{"formula": "D022 TaAl3", "sg": "I4/mmm", "case": "+0.75% shear strain between [100] and [001]", "xc": "DFT-LDA", "DOS within ~0.2 eV of EF [states/eV per atom]": 0.162, "mean magnitude of the group velocity on the Fermi surface [10⁵ m/s]": 3.270, "ΔE vs. the undeformed cell [meV atom⁻¹]": 0.302, "stress in shear [GPa]": 0.849}
{"formula": "LaRh2Zn3", "sg": "P6/mmm", "xc": "HISS", "DOS within ~0.2 eV of EF [states/eV per atom]": 0.484}
{"formula": "Ga₃Al₂N₃As₂", "sg": "R3m, No. 160", "xc": "hybrid DFT (HSE06)", "DOS within ~0.2 eV of EF [states/eV per atom]": 0.083}
{"formula": "YGeTe", "sg": "P4/nmm", "xc": "DFT-LDA", "DOS within ~0.2 eV of EF [states/eV per atom]": 0.513}